PET-OMat-S (machine-learned potential) predicts that TaCu2 in I4/mmm has a bulk modulus of 153 GPa.
AM05 gives Na2LiRhH6 in P-3m1 a bulk modulus of 19 GPa.
PBEsol predicts that Zr3Hf2NbN6 in P3m1 has a bulk modulus of 283 GPa.
Stillinger-Weber (force field) gives Cd5STe2Se2 in P1 a bulk modulus of 50 GPa.
PBEsol gives KSrNb2O6 in P4/mmm a bulk modulus of 191 GPa.
HSE06 gives NiCuIn in F-43m a bulk modulus of 95 GPa.
PET-MAD-S 1.6+D3(BJ) (machine-learned potential) gives SrCd2F6 in P-31m a bulk modulus of 60 GPa.
PBEsol predicts that Mn8CN in Fm-3m (remark: doubtful) has a bulk modulus of 242 GPa.
PET-MAD-S 1.6 (machine-learned potential) predicts that BaAg2InSn in I-4m2 has a bulk modulus of 46 GPa.
PET-OMat-S (machine-learned potential) gives AgCu2AlS4 in I-42m a bulk modulus of 74 GPa.
SevenNet-l3i5 (machine-learned potential) predicts that Pd8Ag in I4/mmm has a bulk modulus of 158 GPa.
SevenNet-0 (machine-learned potential) gives Sc3PdGa3Ge2 in P-62m a bulk modulus of 90 GPa.
PBEsol predicts that LaPtSn3 in I4mm has a bulk modulus of 81 GPa.
PBEsol gives CaSc2HfO6 in R-3 a bulk modulus of 109 GPa.
HSE06 predicts that Sr2PtZn in Amm2 has a bulk modulus of 33 GPa.
rigid-ion Morse (force field) predicts that ZrGe2O6 in Cm (remark: doubtful) has a bulk modulus of 222 GPa.
PBEsol predicts that CsCdAs in C2/m has a bulk modulus of 16 GPa.
PBEsol predicts that MgCd5Se4Te2 in P31m has a bulk modulus of 47 GPa.
HSE06 predicts that Ti2RuZn in P4/mmm has a bulk modulus of 172 GPa.
SevenNet-l3i5 (machine-learned potential) gives K2PBr5 in I4mm a bulk modulus of 9 GPa.
PET-OMAD-S (machine-learned potential) predicts that Pb3CdSTe3 in R3m has a bulk modulus of 46 GPa.
PBEsol gives Li3WO3F3 in R3 a bulk modulus of 64 GPa.
PBEsol gives Cs2BaH4 in I4/mmm a bulk modulus of 13 GPa.
MACE-MPA-0 (machine-learned potential) gives CsNaMgO2 in C2/c a bulk modulus of 44 GPa.